First-principles data

MnBaO2 (P3_121, No. 152) (double counting: following, kelvin: 600) was studied in PBEsol+DMFT at 600 K, where its relative DMFT spectral weight of the magnetic ions at the poorer gap edge (taken as 0 for no gap or a gap set by a wide band) equals 0.0 % and its DMFT average long-lived local moment per Mn atom equals 4.7 μB.
ScIr3 (P63/mmc) was studied in DFT-PBE, where its calculated VBM–CBM gap equals 0.00 eV.
TiI2F2 (Immm, No. 71) was studied in r2SCAN+D4, where its ρ equals 4.11 g/cc.
PtI2 (R-3) was studied in an optimally tuned hybrid (PBE-based, with a spin-orbit correction), where its offset of the lowest direct gap above the band gap, calculated with the optimally tuned hybrid equals 0.09 eV.
EuSe2 (I4/mcm) was studied in DFT-PBE, where its ρ equals 6.56 g/cc, its formation energy with respect to competing phases equals 46 meV atom⁻¹, its atomisation energy per atom equals 3.76 eV per atom and its density of states at the Fermi level equals 0.39 per eV per atom.
Within DFT-r2SCAN, Ni2Mo2ZrB4 (Immm, No. 71) is found to have a net spin moment of 0.00 μ_B/atom.
Within DFT-r2SCAN, Li8N2Te (I4_1md, No. 109) is found to have a calculated VBM–CBM gap of 3.00 eV.
Rb3K5Be8O12 (R3) was studied in r2SCAN+rVV10, where its E_form equals -2.33 eV per atom.
Within DFT-PBE, Dy2CI2 (P-3m1) is found to have an E_form of -0.98 eV per atom.
Within r2SCANh, Ti2HfO6 (P-3, No. 147) is found to have an atomic volume of 10.9 A^3/atom.
Experiment gives MnSiO3 (rhodonite, P-1) a density of 3.6 g/cm³ (specific gravity, natural gem mineral). MnSiO3 perovskite was studied in r2SCAN+U, where its ρ equals 5.04 g/cc and its formation energy with respect to competing phases equals 208 meV atom⁻¹.
FeKRb2F6 (P2_1/c, No. 14) was studied in r2SCAN+U, where its ρ equals 3.62 g/cc and its formation energy with respect to competing phases equals -19 meV atom⁻¹.